{"formula": "amorphous In-Ga-Zn oxide (In:Ga:Zn = 10:1:1)", "case": "O atom (bonded to 4 In; 2.92 Å from the defect) at an O vacancy with one H 3.3 Å away (charge -1; as H on metal; the missing O was bonded to 2 Ga and 1 Zn; the metals nearest to the vacant site are Ga at 1.6 Å, In at 2.0 Å, Ga at 2.2 Å, Zn at 3.3 Å and In at 3.7 Å)", "xc": "DFT (r2SCAN)", "remark": "not checked against measurements; a learned potential made the glass; it may ionize in a larger cell; metals trap two of the electrons, and in HSE06 such forms are almost never as stable as charge +1; includes a lasting rearrangement of the glass; without the cell's charged background, about 0.2 eV higher per unit of positive charge; with the core hole its sign may differ", "O 1s BE shift (initial state only) vs. mean O BE of the defect-free film [eV]": 0.26, "ΔEB(O 1s, initial state) with respect to the same site in the defect-free cell [eV]": 0.03}
{"formula": "amorphous In-Ga-Zn oxide (In:Ga:Zn = 4:1:1)", "case": "O atom (bonded to 5 In at 2.19 to 2.46 Å), defect-free, quenched sample 6", "xc": "HSE06 on r²SCAN geometries", "remark": "such values missed their lab check; a learned potential made the glass", "C_Q(¹⁷O) [MHz]": 1.31}